HfSiO4 [I41/amd], B on Si's site next to Si on Hf's site | PBE0 | (1-/0) defect level above the top of the valence band: 1.91 eV | (2-/1-) defect level above the top of the valence band: 6.22 eV | (3-/2-) defect level above the top of the valence band: 6.63 eV
MgCuAs [P4/nmm], Cu vacancy | DFT-HSE06 | (1-/0) defect level above the top of the valence band: 0.00 eV | (1-/0) defect level below the bottom of the conduction band: 0.23 eV